Within RPBE on r2SCAN geometries, solute Os atoms in Al [Fm-3m] (remark: the same calculation in r2SCAN missed its lab check on differences between solutes) is found to have an equilibrium E<sub>a</sub> for diffusion via vacancies, from the ground-state site of 2.55 eV.
Within RPBE on r2SCAN geometries, dissolved Y in Re [P63/mmc] (remark: the same calculation in r2SCAN missed its lab check on differences between solutes; may not be converged with the cell's size; this route is in doubt) is found to have an equilibrium E<sub>a</sub> for diffusion via vacancies, from the ground-state site of 3.83 eV.
Within optB86b-vdW on r2SCAN geometries, solute Bi atoms in Au [Fm-3m] (remark: the same calculation in r2SCAN missed its lab check on differences between solutes) is found to have an equilibrium E<sub>a</sub> for diffusion via vacancies, from the ground-state site of 0.93 eV.
Within optB86b-vdW on r2SCAN geometries, solute Be atoms in W [Pm-3n] (remark: the same calculation in r2SCAN missed its lab check on differences between solutes) is found to have an equilibrium E<sub>a</sub> for diffusion via vacancies, from the ground-state site of 5.96 eV.
Solute Rh atoms in Cu [Fm-3m] was studied in RPBE on r2SCAN geometries (remark: the same calculation in r2SCAN missed its lab check on differences between solutes), where its equilibrium E<sub>a</sub> for diffusion via vacancies, from the ground-state site equals 2.09 eV.
Solute La atoms in Ag [Fm-3m] was studied in RPBE on r2SCAN geometries (remark: the same calculation in r2SCAN missed its lab check on differences between solutes), where its equilibrium E<sub>a</sub> for diffusion via vacancies, from the ground-state site equals 0.81 eV.
Solute Mo atoms in Hf [P6<sub>3</sub>/mmc] was studied in r²SCAN (remark: this method missed its lab check on differences between solutes), where its equilibrium E<sub>a</sub> for diffusion via vacancies, from the ground-state site equals 3.04 eV.